Calculated properties

## tetragonal KGaPo2 (space group I4/mcm), Pb_{Ga}, substituted fraction x = 1/8
BEEF-vdW results
computed energy gap between occupied and unoccupied states: 0.000 eV

## tetragonal PbSe2 (lead diselenide) (space group I4/mcm), vanadium atom occupying a Pb lattice site, 25% V substitution
rSCAN results
remark: doubtful: the moment doesn't fit the electron count, so bands are partly filled on this k-mesh
computed energy gap between occupied and unoccupied states: 0.000 eV

## Cs2AgAuTe2 (space group P-6m2)
HSEsol results
computed energy gap between occupied and unoccupied states: 0.157 eV

## tetragonal Ga4GeSb2Se (space group I-42m)
DFT-LDA results
computed energy gap between occupied and unoccupied states: 0.000 eV

## rhombohedral CdSn3Se4 (space group R-3m)
HSEsol results
computed energy gap between occupied and unoccupied states: 0.117 eV

## CsSc2F7 (space group Cmmm), neutral F interstitial, 30-atom cell
DD-r2SCANH results
computed energy gap between occupied and unoccupied states: 6.966 eV
net spin magnetisation per cell: 1 Bohr magnetons
maximum spin magnetic moment on a single atom: 0.493 Bohr magnetons

## tetragonal Hg3STe2 (space group I-4m2)
AM05 results
computed energy gap between occupied and unoccupied states: 0.000 eV

## trigonal Na2UF6 (space group P-3)
HSE06 hybrid DFT results
computed energy gap between occupied and unoccupied states: 3.571 eV
maximum spin magnetic moment on a single atom: 1.673 Bohr magnetons

## beta-tellurium trioxide, Ru_{Te}, substituted fraction x = 1/8
HSE06 hybrid DFT results
computed energy gap between occupied and unoccupied states: 1.140 eV
net spin magnetisation per cell: 2 Bohr magnetons
maximum spin magnetic moment on a single atom: 1.318 Bohr magnetons

## tetragonal TiS2 (titanium disulfide) (space group I41/amd), Sc_{Ti}, substituted fraction x = 1/8
LDA+SOC results
computed energy gap between occupied and unoccupied states: 0.000 eV

## InGa3Al4As8 (space group Pm), neutral As-on-Ga antisite (site 2 of 3), 32-atom cell
r2SCAN meta-GGA results
computed energy gap between occupied and unoccupied states: 0.000 eV

## Sn3Ge2Si3 (space group Pmm2)
HSE06 hybrid DFT results
computed energy gap between occupied and unoccupied states: 0.099 eV

## triclinic In2Ga3P4Sb (space group P1), V_{In}^0 (site 1 of 2), 30 atoms/cell
HSE06 hybrid DFT results
computed energy gap between occupied and unoccupied states: 0.000 eV
maximum spin magnetic moment on a single atom: 0.505 Bohr magnetons

## tetragonal GeSi2 (space group P-4m2)
GFN1-xTB (tight binding) results
computed energy gap between occupied and unoccupied states: 0.110 eV

## triclinic TaNb5AsP5 (space group P1), P_{i}^0, 48 atoms/cell
vdW-DF-cx results
computed energy gap between occupied and unoccupied states: 0.000 eV

## tetragonal In4PAs2Sb (space group I-4), As_{Sb}^0, 32 atoms/cell
r2SCAN meta-GGA results
computed energy gap between occupied and unoccupied states: 0.108 eV

## tetragonal In5Ga2N7 (space group I-4m2)
DFT-LDA results
computed energy gap between occupied and unoccupied states: 0.042 eV

## monoclinic In4NAs3 (space group P21), Cd_{In} (site 2 of 4), substituted fraction x = 1/16
r2SCAN+rVV10 results
computed energy gap between occupied and unoccupied states: 0.000 eV

## Y4HfZrO10 (space group P-1), N substituting for O (site 4 of 5), 1 in 20
HSE06 hybrid DFT results
computed energy gap between occupied and unoccupied states: 2.709 eV
net spin magnetisation per cell: 1 Bohr magnetons
maximum spin magnetic moment on a single atom: 0.719 Bohr magnetons

## monoclinic AsP (space group P21/m), Mg_{As}, substituted fraction x = 1/16
r2SCAN+D3(BJ) results
computed energy gap between occupied and unoccupied states: 0.000 eV

## monoclinic Cu2CdGeS2Se2 (space group C2), Pb_{Cu}, substituted fraction x = 1/8
PBEsol+D3 results
computed energy gap between occupied and unoccupied states: 0.000 eV

## orthorhombic Pb3SnS4 (space group Amm2), Sn_{S}^0 (next to 3 Pb and 2 Sn), 24 atoms/cell
rev-vdW-DF2 results
remark: doubtful: the moment doesn't fit the electron count, so bands are partly filled on this k-mesh
computed energy gap between occupied and unoccupied states: 0.000 eV

## M-type LuTaO4 (space group C2/c), Te substituting for Ta, 1 in 4
DD-RSH-CAM results
computed energy gap between occupied and unoccupied states: 2.523 eV
net spin magnetisation per cell: 1 Bohr magnetons
maximum spin magnetic moment on a single atom: 0.228 Bohr magnetons

## cubic NaCaCoH6 (space group F-43m), V_{Na}^0, 36 atoms/cell
SCAN0 results
computed energy gap between occupied and unoccupied states: 3.706 eV
net spin magnetisation per cell: 1 Bohr magnetons
maximum spin magnetic moment on a single atom: 0.285 Bohr magnetons

## trigonal InAl5As4Sb2 (space group P3m1), Hg_{Al} (site 4 of 5), substituted fraction x = 1/20
HSE06 hybrid DFT results
computed energy gap between occupied and unoccupied states: 0.000 eV

## WMo2Cr (space group F-43m), Cu substituting for Cr, 1 in 8
HSE06 hybrid DFT results
computed energy gap between occupied and unoccupied states: 0.000 eV

## Cu2ZnSnS4 (space group I-4), Ni substituting for Zn, 1 in 4
r2SCAN meta-GGA results
computed energy gap between occupied and unoccupied states: 0.000 eV

## orthorhombic In4NPAs2 (space group Pmm2)
LAK results
computed energy gap between occupied and unoccupied states: 0.000 eV

## trigonal Ga8Te5S3 (space group P3m1), Sb_{S} (site 2 of 3), substituted fraction x = 1/9
rVV10 results
computed energy gap between occupied and unoccupied states: 0.000 eV

## monoclinic Ga4NP2As (space group Pm), S_{N}, substituted fraction x = 1/4
r2SCAN meta-GGA results
computed energy gap between occupied and unoccupied states: 0.000 eV

## Ga7AlAs7Sb (space group R3m), neutral Al-on-As antisite (site 3 of 7), 48-atom cell
HSE06 hybrid DFT results
computed energy gap between occupied and unoccupied states: 0.000 eV

## monoclinic Mg2NiBr6 (space group C2/m), Cl_{Br} (next to 2 Mg and 1 Ni), substituted fraction x = 1/18
PBE0 results
computed energy gap between occupied and unoccupied states: 4.343 eV
net spin magnetisation per cell: 6 Bohr magnetons
maximum spin magnetic moment on a single atom: 1.666 Bohr magnetons